Computed values

Formula; Space group; System; observed; Method; Remark; Result
trigonal Mg5ZnSTe5; P3m1; -; -; r²SCAN+SOC; -; computed smallest direct gap 1.798 eV
MgGeIn2Sb2O8; Cm; on the lattice of MgGeAl2In2O8; -; GAM; -; computed smallest direct gap 1.707 eV
rhombohedral CdSc2SnO6; R3; -; -; HSE06 hybrid DFT; -; "computed smallest direct gap 4.291 eV; median energy of the optical transitions 9.447 eV"
orthorhombic PbGe2SSe2; Imm2; pressure: 6 GPa; -; LAK; -; computed smallest direct gap 0.542 eV
monoclinic MgZnSnO4; Cm; -; -; GGA-PBEsol; -; computed smallest direct gap 1.853 eV
tetragonal Na4TeO5; I4; +1% (110) biaxial strain; -; HSE06 hybrid DFT; -; "computed smallest direct gap 3.769 eV; energy relative to the unstrained cell 0.762 meV/atom; mean in-plane stress, positive in tension 0.916 GPa"
kesterite CZTSe; I-4; under +3% shear between [100] and [001]; unstrained Cu2ZnSnSe4 (kesterite, I-4): band gap = 1.0 eV (approximate value); HSEsol; -; computed smallest direct gap 0.645 eV
rhombohedral Ca2AuO2Cl; R-3m; +1% (0001) biaxial strain; -; HSE06 hybrid DFT; -; "computed smallest direct gap 4.087 eV; energy relative to the unstrained cell 1.507 meV/atom; mean in-plane stress, positive in tension 1.251 GPa"
Na2ZnSiTe4; I-4; -; -; HSE06 hybrid DFT; doubtful: it relaxed to a cell whose proportions differ from the given one's by over 8%; "computed smallest direct gap 2.617 eV; hole mass (harmonic mean over directions) 0.445 m_e"
tetragonal K3In2Br5; I4/mmm; -1.2% (100) biaxial strain; -; evGW@r²SCAN; -; computed smallest direct gap 3.481 eV
trigonal lanthanum lutetium oxide; P3m1; +0.8% (11-20) biaxial strain; unstrained LaLuO3 (perovskite, Pnma): optical gap = 5.6 eV; HSE06@PBE; -; computed smallest direct gap 6.022 eV
B2 cesium bromide; -; -; band gap = 7.18 eV; HSE06 hybrid DFT; -; computed smallest direct gap 5.522 eV
orthorhombic Rb2Ag2HfSe4; C222; fixed Rb2Ag2HfS4 cell; -; evGW0@PBEsol; -; computed smallest direct gap 3.124 eV
monoclinic Sc5GaN6; C2/m; +2% (001) biaxial strain; -; HSE06 hybrid DFT; -; "computed smallest direct gap 2.395 eV; hole mass (harmonic mean over directions) 0.411 m_e; energy relative to the unstrained cell 13.51 meV/atom; mean in-plane stress, positive in tension 9.603 GPa"
Rb2LaReN4; I-4; at 1 GPa; -; HSE12s; -; computed smallest direct gap 2.932 eV
monoclinic C4H7I2NS2; Cc; pressure: 2.5 GPa; -; HSE06+D3(BJ); -; computed smallest direct gap 3.356 eV